Simulation summary

Calculations on Ta2Os5SiB [Pmc2_1] with PBE yield a volume of 14.0 Å³/atom.
Calculations on MgSe [P4_2/mnm] with r²SCAN+rVV10 yield a volume of 27.1 Å³/atom.
With r²SCAN, we obtain for Sr3PrMn4O12 [Amm2] (remark: 4f moments left out) a net magnetic moment of 0.00 μB/atom.
With r²SCAN+U, we obtain for PbNiPdF6 [Pc] a volume of 14.8 Å³/atom.
Calculations on MnO [Amm2] with r²SCAN+U yield a formation energy of -1.92 eV/atom. As measured, MnO (Fm-3m) has a formation enthalpy of -2.1 eV/atom.
With r²SCAN, we obtain for Ta2NbPN [Cmcm] a net magnetic moment of 0.00 μB/atom.
With r²SCAN, we obtain for NdCrOS [P4/nmm] a formation energy of -2.25 eV/atom.
Calculations on Mn7TaO12 [Im-3] with r²SCAN yield a formation energy of -1.96 eV/atom.
Calculations on Mg5Co2O8 [Immm] with r²SCAN+U yield a formation energy of -2.41 eV/atom.
Calculations on RaBe2SeBr4 [P-42_1m] with r²SCAN+rVV10 yield a density of 4.88 g/cm³, an energy above competing phases of 79 meV/atom and a cohesive energy of 3.78 eV/atom.
Calculations on LiLuSi2O6 [C2/c] with G0W0 from r²SCAN yield a calculated excess of the least direct gap over the band gap by G0W0, before the exciton of 0.00 eV.
With PBE, we obtain for NdMg7 [Pmmn] a bulk modulus of 37 GPa.
Calculations on I6BrCl [P1] with r²SCAN+D4 yield a formation energy of -0.05 eV/atom.
With r²SCAN+U, we obtain for CrVBr6 [Fdd2] a volume of 28.3 Å³/atom.
Calculations on CsHf2Se4 [P2/m] (no spin) with PBE yield a calculated band gap of 0.00 eV.
With r²SCAN, we obtain for MnFeCoRh [F-43m] a density of 8.88 g/cm³, an energy above competing phases of 63 meV/atom, a cohesive energy of 4.77 eV/atom and a states at Fermi level of 0.25 per eV per atom.